Calculated properties

Crystal	Symmetry	Case	Method	Remark	Result
2H-MoS2	P63/mmc	C on S's site next to Ti on Mo's site, 2H polytype, at the measured lattice, charge 0, atom: S with 1 C at 2.01 Å, 2 Mo at 2.42 Å and 1 Ti at 2.43 Å, 2.0 Å from the defect	HSE06 ΔSCF on r2SCAN geometries	such values missed their lab check, which had only other elements	S 2p core-level shift relative to the perfect crystal 0.63 eV
zincblende zinc(II) sulfide	F-43m	vacancy–sodium defect pair (VS–NaZn), charge +1, atom: S with 3 Zn at 2.28 to 2.30 Å and 1 Na at 2.63 Å, 2.6 Å from the defect	r2SCAN ΔSCF	such values missed their lab check, which had only other elements	S 2p core-level shift relative to the perfect crystal -0.29 eV; initial-state S 2p binding-energy shift with respect to the pristine crystal -0.40 eV; screening contribution to the S 2p binding-energy shift with respect to the pristine crystal 0.11 eV